- Al4PAsSb2 (space group P3m1): DFT-r2SCAN mean atomic volume 25.4 A^3/atom
- HfZr3O8 (space group Amm2), +1.5% biaxial strain in the (001) plane: PET-MAD-S 1.6 (machine-learned potential) mean atomic volume 11.5 A^3/atom